clean (111) surface of palladium, surface Pd atom (bonded to 9 Pd; level with the surface's top heavy atom; one of 16 alike) / r2SCAN+rVV10 / shortest bond length Pd-Pd 2.75 Å / longest bond length Pd-Pd 2.76 Å